{"compound": "Cl2CsCu2I", "space_group": "P2_1/m", "method": "DFT (r2SCAN)", "mean nearest-neighbour (NN) distance of cesium for a coordination number of 6 [Å]": 3.521}